ordered Hf₃Sn₀.₅Ge₀.₅N (Amm2), 1 + 1 superlattice by DFT-r2SCAN => mean distance from Sn to its 8 nearest neighbours 2.906 Å